Calculated properties

V2P4S13 (space group #2) | hybrid DFT (HSE06) | theoretical smallest valence-to-conduction band separation at the same k-point 2.38 eV
LiRhS2 (space group #156) | r2SCANh | theoretical smallest valence-to-conduction band separation at the same k-point 2.21 eV | mass per unit volume 4.26 g/cm^3 | formation energy with respect to competing phases 62 meV per atom